Computed values

Compound & System & Functional & Remark & Initial-state O 1s core-level shift (CLS) from the mean O binding energy in the defect-free film [eV] & Initial-state O 1s core-level binding energy shift relative to the same atom in the defect-free structure [eV] \\
\hline
amorphous In-Ga-Zn-O (In:Ga:Zn = 2:3:1) & O atom (bonded to 1 In, 2 Ga and 1 Zn; to 1 In, 1 Ga and 1 Zn without the defect; 3.16 Å from the defect) at interstitial H (charge -1; as a hydroxyl; nearest metals Ga at 2.4 Å, Zn at 2.6 Å, In at 2.8 Å, Ga at 3.0 Å and Ga at 3.1 Å) & r2SCAN & not checked against measurements; a learned potential made the glass; metals trap two of the electrons, and in HSE06 such forms are almost never as stable as charge +1; includes a lasting rearrangement of the glass; without the cell's charged background, about 0.2 eV higher per unit of positive charge; with the core hole its sign may differ & 0.05 & -0.14 \\
amorphous indium zinc oxide with an atomic In:Zn ratio of 1:3 & O atom (bonded to 2 In and 3 Zn; to 1 In and 3 Zn without the defect; 3.10 Å from the defect) at interstitial H (charge -1; as a hydroxyl; nearest metals Zn at 2.2 Å, Zn at 2.4 Å, Zn at 2.5 Å, Zn at 2.5 Å and Zn at 2.6 Å) & r2SCAN & not checked against measurements; a learned potential made the glass; it may ionize in a larger cell; metals trap two of the electrons, and in HSE06 such forms are almost never as stable as charge +1; without the cell's charged background, about 0.2 eV higher per unit of positive charge; with the core hole its sign may differ & -0.27 & -0.47 \\
amorphous gallium zinc oxide with an atomic Ga:Zn ratio of 1:1 & O atom (bonded to 2 Ga and 1 Zn; to 2 Ga and 2 Zn without the defect; 3.95 Å from the defect) at interstitial H (charge +1; as a hydroxyl; nearest metals Zn at 2.4 Å, Zn at 2.4 Å, Zn at 2.4 Å, Zn at 2.7 Å and Ga at 2.7 Å) & r2SCAN & not checked against measurements; a learned potential made the glass; without the cell's charged background, about 0.2 eV higher per unit of positive charge; with the core hole its sign may differ & 0.02 & -0.18 \\
amorphous gallium zinc oxide with an atomic Ga:Zn ratio of 2:1 & O atom (bonded to 3 Ga; 2.60 Å from the defect) at an O vacancy holding one H (charge +1; as H on metal; the missing O was bonded to 2 Ga and 1 Zn; nearest metals Ga at 1.7 Å, Zn at 1.8 Å, Ga at 3.0 Å, Zn at 3.3 Å and Ga at 3.5 Å) & r2SCAN & not checked against measurements; a learned potential made the glass; without the cell's charged background, about 0.2 eV higher per unit of positive charge; with the core hole its sign may differ & -0.20 & -0.11 \\